Compound, Space group, System, Theory, Result
GaSb, F-43m, "recoiling Sb atom, bonded to 4 Ga, 144-atom cell at 0 K, kicked about 3° off [100], 52° from pointing at a bonded neighbour, on a line that passes 2.0 Å from the Ga atom 4.7 Å ahead, one trajectory after a recoil of 13.1 eV", r2SCAN molecular dynamics, distance of the struck atom from its site (at 7.68 fs) 0.35 Å; distance of the struck atom from its site (at 10.2 fs) 0.46 Å; distance of the struck atom from its site (at 15.39 fs) 0.68 Å; distance of the struck atom from its site (at 23.66 fs) 1.01 Å; distance of the struck atom from its site (at 35.94 fs) 1.46 Å; distance of the struck atom from its site (at 53.35 fs) 2.01 Å
AlAs, F-43m, "recoiling As atom, bonded to 4 Al, 144-atom cell at 0 K, kicked along [-0.08 -1 -0.75], 33° from pointing at a bonded neighbour, on a line that passes 0.6 Å from the As atom 4.0 Å ahead, one trajectory after a recoil of 46.9 eV", r2SCAN molecular dynamics, distance of the struck atom from its site (at 675.47 fs) 4.28 Å; distance of the struck atom from its site (at 1011.42 fs) 3.62 Å; distance of the struck atom from its site (at 1517.87 fs) 3.98 Å